formula & symmetry & method & result \\
\hline
C10H4Ba2O9 & C2/c & r2SCAN with spin–orbit coupling & valence spin splitting 0.00 meV; valence spin splitting coefficient α 0.00 eV Å; conduction spin splitting 0.00 meV; conduction spin splitting coefficient α 0.00 eV Å \\
AgHg3SbO6 & R-3c & r2SCAN with spin–orbit coupling & valence spin splitting 0.00 meV; valence spin splitting coefficient α 0.00 eV Å; conduction spin splitting 0.00 meV; conduction spin splitting coefficient α 0.00 eV Å \\
Li2TlAg3Br6 & C2/m & r2SCAN with spin–orbit coupling & valence spin splitting 0.00 meV; valence spin splitting coefficient α 0.00 eV Å; conduction spin splitting 0.00 meV; conduction spin splitting coefficient α 0.00 eV Å \\
C7H3NF2 & P-1 & r2SCAN with spin–orbit coupling & valence spin splitting 0.00 meV; valence spin splitting coefficient α 0.00 eV Å; conduction spin splitting 0.00 meV; conduction spin splitting coefficient α 0.00 eV Å \\
Ca2TaWN5 & Cmc21 & r2SCAN with spin–orbit coupling & valence spin splitting 19 meV; conduction spin splitting 13 meV \\
C8H9NO3 & P-1 & r2SCAN with spin–orbit coupling & valence spin splitting 0.00 meV; valence spin splitting coefficient α 0.00 eV Å; conduction spin splitting 0.00 meV; conduction spin splitting coefficient α 0.00 eV Å \\
C5H8FNO2 & P212121 & r2SCAN with spin–orbit coupling & valence spin splitting 0.00 meV; conduction spin splitting 0.00 meV \\
Na4P2S6 & C2/m & r2SCAN with spin–orbit coupling & valence spin splitting 0.00 meV; valence spin splitting coefficient α 0.00 eV Å; conduction spin splitting 0.00 meV; conduction spin splitting coefficient α 0.00 eV Å \\
AtCl3 & Cmc21 & r2SCAN with spin–orbit coupling & valence spin splitting 110 meV; valence spin splitting coefficient α 0.50 eV Å; conduction spin splitting 510 meV \\
AgGa(IO3)4 & P-1 & r2SCAN with spin–orbit coupling & valence spin splitting 0.00 meV; valence spin splitting coefficient α 0.00 eV Å; conduction spin splitting 0.00 meV; conduction spin splitting coefficient α 0.00 eV Å \\
GaBF4 & I-42m & r2SCAN with spin–orbit coupling & valence spin splitting 3 meV; conduction spin splitting 0.00 meV \\
HgPSeS2 & P-1 & r2SCAN with spin–orbit coupling & valence spin splitting 0.00 meV; valence spin splitting coefficient α 0.00 eV Å; conduction spin splitting 0.00 meV; conduction spin splitting coefficient α 0.00 eV Å \\
SrY2S4 & I-42d & r2SCAN with spin–orbit coupling & valence spin splitting 0.00 meV; conduction spin splitting 0.00 meV \\
LiYMo2O8 & P-1 & r2SCAN with spin–orbit coupling & valence spin splitting 0.00 meV; valence spin splitting coefficient α 0.00 eV Å; conduction spin splitting 0.00 meV; conduction spin splitting coefficient α 0.00 eV Å \\
RbNa3Pa4S12 & Im-3 & r2SCAN with spin–orbit coupling & valence spin splitting 0.00 meV; valence spin splitting coefficient α 0.00 eV Å; conduction spin splitting 0.00 meV; conduction spin splitting coefficient α 0.00 eV Å \\
Na2HgPdF6 & P1 & r2SCAN with spin–orbit coupling & valence spin splitting 4 meV; conduction spin splitting 0.00 meV \\